Computed values

Crystal	Symmetry	Case	Functional	Remark	Result	experimental value
monoclinic Al1 Ga1 In1 P3	Pm	-	PBEsol+D3(BJ)	-	calculated largest Eg near the Fermi energy 1.361 eV; calculated ε(lowest unoccupied) − ε(highest occupied) 1.361 eV	-
orthorhombic Fr2 Ni3 S4	Fmmm	(1 1 0) facet, d_slab = 7.6 Å	r²SCAN	-	average nearest-neighbor distance 2.469 Å; film thickness (nucleus to nucleus) 6.467 Å; smallest interatomic separation 2.075 Å	-
L12 VRh3	-	-	AM05	-	DOS within ~0.4 eV of EF 0.765 states/eV per atom	-
triclinic Ag3 Ga2 Sr1	P-1	neutral Ga_{Sr}, relative to the pure elements, supercell of 24 atoms	MACE-MPA-0 (machine-learned potential)	-	defect formation energy 2.33 eV	-
monoclinic Cd5 S2 Se2 Te1	Cm	(0 1 0) facet, d_slab = 8.6 Å	Stillinger-Weber (force field)	-	surface energy γ 0.76 J/m²	-
shcherbinaite (V2O5)	-	P_{O} (2-fold site), P doping level: 5%	DD-PBE0	-	calculated largest Eg near the Fermi energy 0.866 eV; calculated ε(lowest unoccupied) − ε(highest occupied) 0.000 eV; net spin magnetization integrated over the cell 3 μ_B; maximum site-projected spin moment 0.714 μ_B	undoped V2O5 (Pmmn): band gap = 2.23 eV
Pd2NiSn4	R-3m	(10-11) surface, 14.4 Å film	LDA	-	E_vac − EF 4.43 eV	-
orthorhombic Co2 Rh3 Ru3	Pmm2	-	PBEsol	-	calculated electronic band gap 0.00 eV	-
orthorhombic Al2 Au3	Pnma	(1 0 0) facet, d_slab = 11.9 Å	HSEsol	-	DOS within ~0.2 eV of EF 0.280 states/eV per atom	-
orthorhombic Al1 Mg2 Pt3	Cmmm	-	LDA	doubtful: it includes the strain energy of another functional's geometry	enthalpy of formation -0.94 eV per atom	-
monoclinic LaTaO4	P21/c	Ba substituting for La, 1 in 4	r²SCAN	-	net spin magnetization integrated over the cell 1 μ_B; maximum site-projected spin moment 0.584 μ_B	-
Co1 Fe2 Mn3	-	(010)-oriented film, roughly 8 angstroms thick, using the ordered phase's crystallographic axes, outermost manganese atoms replaced by platinum	HSE06	-	calculated electronic band gap 0.00 eV	-
tetragonal Ga1 Si2 Y2	P4/mbm	neutral Y_{Ga}, relative to the pure elements, supercell of 30 atoms	HSE06	doubtful: it includes the strain energy of another functional's geometry	defect formation energy 0.08 eV	-
hexagonal O11 Sr1 Ta4	P6322	-	HSE06	-	enthalpy of formation -3.06 eV per atom	-
Mg4Ag3Ga	P4/mmm	-	r²SCAN	-	average volume per atom 18.1 Å³ per atom	-
chalcopyrite CuInS2	-	Ir_{Cu}, 1 in every 8 substituted	r²SCAN	-	cell length a 5.556 Å; lattice constant c 11.08 Å; average bond length at the dopant site (4 nearest neighbors) 2.307 Å; relative variation of the volume per atom 0.767 %	-
Co6 Fe1 Ni2	-	(001)-oriented film, roughly 10 angstroms thick, using the ordered phase's crystallographic axes, outermost cobalt atoms replaced by platinum	HSE06	-	net spin moment 1.52 μ_B/atom	-
zinc-blende BP	F-43m	(1 1 0) facet, d_slab = 19.2 Å	r2SCAN+rVV10	-	conduction band minimum below the vacuum level 5.10 eV	-
hexagonal Al2 Fe3 Si1	P63/mmc	(10-10) facet, d_slab = 8.3 Å	r²SCAN	-	DOS within ~0.2 eV of EF 0.469 states/eV per atom; spin polarisation of the electronic states near the Fermi level -41.39 %; maximum site-projected spin moment 2.633 μ_B	-
monoclinic B1 Ga1 In1 P3	Cm	(0 1 0) facet, d_slab = 7.3 Å	r²SCAN	-	ionization potential (IP) 5.43 eV	-
rhombohedral Fe1 Ni1 Pd1 Pt1	R3m	(11-20) facet, d_slab = 5.3 Å	HSE06	-	E_vac − EF 4.44 eV	-
hexagonal I7 Ta3 Te1	P63mc	Se_{I} (site 2 of 3), 1 in every 28 substituted	rVV10	-	net spin magnetization integrated over the cell 1 μ_B; maximum site-projected spin moment 0.223 μ_B	-
Mo3 S9 Se1 W2	-	neutral V_{S} (site 8 of 9) in a sheet, calculated in a cell of 30 atoms	HSE06	doubtful	ionization potential (IP) 5.92 eV	-
La3RhSe2	I4/mmm	(100) surface, 8.5 Å film	PBEsol	-	E_vac − EF 2.89 eV	-
alpha-La2W2O9	-	Cd_{W} (6-fold site), 1 in every 4 substituted	r²SCAN	-	net spin magnetization integrated over the cell 4 μ_B; maximum site-projected spin moment 0.896 μ_B	-
B2 RhAl	-	Li_{Rh}, 1 in every 32 substituted	HSE06	doubtful	energy of substitution 2.12 eV	-
trigonal Al1 In3 N4	P3m1	Pb_{In} (site 1 of 6), 1 in every 18 substituted	PET-OMat-S (machine-learned potential)	-	energy of substitution 1.79 eV	-
LuMnO3	Pnma	-	PBEsol+DMFT	-	largest long-lived d-shell local moment in the paramagnetic state 3.864 μ_B; largest instantaneous d-shell magnetic moment 3.955 μ_B	-
TiPd2In	Fm-3m	(110) surface, 4.5 Å film	MS-B86bl	-	DOS within ~0.2 eV of EF 0.974 states/eV per atom	-
ZrIrP	Pnma	-	r²SCAN	-	calculated electronic band gap 0.00 eV	-
Cu2CoSiO5	C2/m	-	HSE06	doubtful	maximum site-projected spin moment 2.710 μ_B	-
monoclinic O6 Sr2 Ti1 Zr1	C2/m	-	LC-ωPBE	-	calculated largest Eg near the Fermi energy 9.538 eV; calculated ε(lowest unoccupied) − ε(highest occupied) 9.538 eV	-